DFT results

Crystal; Symmetry; System; Method; V/N [Å³/atom]
LaBaNO; R3m; under biaxial strain of +1% in the (10-10) plane; PBEsol+D4; 19